Simulation summary

At the PBEsol level, Fe4RhCo3 (P4/mmm) (-2.4% (001) biaxial strain) shows a calculated energy gap of 0.00 eV. According to PBE+D3(BJ), Ga2SeS (P3m1) (+2% uniaxial strain along [11-20]) has an effective mass of electrons of 0.16 mₑ. At the PBE level, CaMgAsBr (Pmm2) (P = 2 GPa) shows a calculated energy gap of 0.00 eV. At the r2SCAN level, HfZr2GeS8 (Pmm2) shows a hole effective mass (harmonic mean over directions) of 0.515 mₑ.